formula  system  functional  remark  result
amorphous Ga-Zn-O with Ga:Zn = 1:2  Zn atom (bonded to 4 O at 1.93 to 2.03 Å), defect-free quenched configuration #1  r2SCAN  such values missed their lab check; a learned potential made the glass  ⁶⁷Zn NQCC (C_Q) -15.0 MHz; asymmetry parameter of the nuclear quadrupole interaction 0.51
amorphous In-Zn-O with In:Zn = 1:5  Zn atom (bonded to 4 O at 1.96 to 2.04 Å), defect-free quenched configuration #1  LAK on r2SCAN geometries  such values missed their lab check; a learned potential made the glass  ⁶⁷Zn NQCC (C_Q) 25.9 MHz
amorphous indium gallium zinc oxide with an atomic ratio of In:Ga:Zn = 3:1:2  Zn atom (bonded to 5 O at 1.89 to 2.40 Å), defect-free quenched configuration #2  HSE06 on r2SCAN geometries  such values missed their lab check; a learned potential made the glass  ⁶⁷Zn NQCC (C_Q) -28.2 MHz
amorphous InGaZnO4 generated with a cooling rate of 270 K/ps  Zn atom (bonded to 4 O; to 3 O without the defect; 3.43 Å from the defect) at an O vacancy holding one H (charge -1; as H on metal; the missing O was bonded to 2 In and 1 Ga; nearest metals Zn at 1.7 Å, In at 2.0 Å, In at 2.5 Å, Zn at 3.0 Å and Ga at 3.5 Å)  HSE06 on r2SCAN geometries  such values missed their lab check; a learned potential made the glass; it may ionize in a larger cell; metals trap two of the electrons, and in HSE06 such forms are almost never as stable as charge +1  ⁶⁷Zn NQCC (C_Q) -25.5 MHz
amorphous indium gallium zinc oxide with an atomic ratio of In:Ga:Zn = 1:1:2  Zn atom (bonded to 5 O; 3.93 Å from the defect) at an O vacancy (charge 0; the missing O was bonded to 2 In and 2 Zn; nearest metals Zn at 1.7 Å, In at 1.8 Å, In at 2.5 Å, Zn at 2.6 Å and Zn at 3.5 Å)  LAK on r2SCAN geometries  such values missed their lab check; a learned potential made the glass  ⁶⁷Zn NQCC (C_Q) -20.9 MHz
amorphous Ga-Zn-O with Ga:Zn = 1:5  Zn atom (bonded to 4 O; 3.61 Å from the defect) at interstitial H (charge -1; as H on metal; nearest metals Zn at 1.6 Å, Zn at 1.8 Å, Zn at 1.9 Å, Zn at 3.3 Å and Zn at 3.4 Å)  LAK on r2SCAN geometries  such values missed their lab check; a learned potential made the glass; usually not the lowest form at this charge  ⁶⁷Zn NQCC (C_Q) 16.6 MHz
amorphous indium gallium zinc oxide with an atomic ratio of In:Ga:Zn = 1:1:4  Zn atom (bonded to 4 O at 1.94 to 2.00 Å), defect-free quenched configuration #1  r2SCAN with semicore states  such values missed their lab check; a learned potential made the glass  ⁶⁷Zn NQCC (C_Q) 10.7 MHz
amorphous In-Zn-O with In:Zn = 1:2  Zn atom (neighbours O at 1.93, 2.00 and 2.02 Å; H at 1.69 Å; nearest metal Zn at 3.06 Å; 1.69 Å from the defect) at an O vacancy holding one H (charge +1; as H on metal; the missing O was bonded to 3 In and 1 Zn; nearest metals Zn at 2.1 Å, In at 2.1 Å, In at 2.6 Å, In at 3.1 Å and In at 3.2 Å)  r2SCAN  such values missed their lab check; a learned potential made the glass  ⁶⁷Zn NQCC (C_Q) 19.0 MHz; asymmetry parameter of the nuclear quadrupole interaction 0.57